Simulation summary

Within DFT (LDA), hexagonal La2O3 [P-3m1] (uniaxially strained by +1.5% along [1-100]) is found to have an energy relative to the unstrained cell of 1.119 meV/atom and a uniaxial stress, positive in tension of 1.505 GPa.

Within DFT-HSE06, Sr2TlAsI2 [P-6m2] is found to have a calculated smallest direct gap of 1.091 eV.

Within PBEsol+D3(BJ), MgHgS2 [P-4m2] is found to have an electron effective mass of 0.15 m_e.

Within DFT-PBE, Ni5Te8 [P-3m1] is found to have a lattice constant a of 7.848 Å, a lattice constant c of 5.338 Å, a density of 7.665 g/cm³, a mean distance to the nearest neighbour of 2.614 Å, a shortest distance from Te to its first shell of neighbours of 2.607 Å and a longest distance from Te to its first shell of neighbours of 2.662 Å.

SrV2P4O14 [P-1] (uniaxially strained by +1.5% along [010]) was studied in DFT-PBEsol, where its largest spin moment on one atom equals 1.866 μB, its energy relative to the unstrained cell equals 0.857 meV/atom and its uniaxial stress, positive in tension equals 1.621 GPa.

Within WC, ZnAl2PbO6 [P-6m2] (constrained to the ZnSc2PbO6 lattice) is found to have a density of states within about 0.2 eV of the Fermi level of 0.231 states/eV per atom.

Within DFT (LDA), SnCSi6 [R3m] (remark: without LO-TO splitting) is found to have a highest zone-center phonon of 579 cm-1.

Ta3WO8 [Cmmm] was studied in rSCAN (remark: doubtful: it includes the strain energy of another functional's geometry), where its formation energy equals -2.6 eV/atom.

Within DFT (LDA), ordered GeSe0.5Te0.5 [Pmn21] (+2.25% [001]/[010] shear strain) is found to have a calculated smallest direct gap of 0.587 eV.

Within PET-OMAD-S (machine-learned potential), AgCuSn [I4/mmm] is found to have a bulk modulus of 88 GPa.

Within DFT-PBE, Sn2Si [Imma] (uniaxially strained by +0.5% along [010]) is found to have a volume of 31 Å³/atom.

Within GLLB-SC, rutile HfO2 (uniaxially strained by +2% along [110]) is found to have an electron effective mass of 0.84 m_e.

A two-dimensional structure of ordered WSe1.5Te0.5 (biaxially strained in plane by -2%) was studied in DFT-HSE06, where its calculated smallest direct gap equals 1.963 eV.

paraelectric LiNbO3 was studied in SevenNet-l3i5+D3(BJ) (machine-learned potential), where its formation energy equals -2.5 eV/atom. In the lab, LiNbO3 (hexagonal, R3c) shows a formation enthalpy of -1365.2 kJ/mol (298 K).

SnPtS4 [P-3m1] (+2% equibiaxial strain in (0001)) was studied in PET-OMAD-S+D3(BJ) (machine-learned potential) (remark: doubtful: it relaxed to a cell whose proportions differ from the given one's by over 8%), where its volume equals 18 Å³/atom.

Within rev-vdW-DF2, CuFeSeTe [Pmm2] (-1.6% equibiaxial strain in (001)) is found to have a magnetic moment of 0.0 μB/atom.